Simulation summary

Calculations on CeSe2S [P21/m] with r2SCAN+rVV10 yield a specific heat at constant volume at 298 K of 0.286 J g⁻¹ K⁻¹. Calculations on beta-strontium carbodiimide with r2SCAN meta-GGA yield a 1D u_rms(Sr) at 298 K of 0.110 Å, a 1D u_rms(C) at 298 K of 0.106 Å and a 1D u_rms(N) at 298 K of 0.124 Å.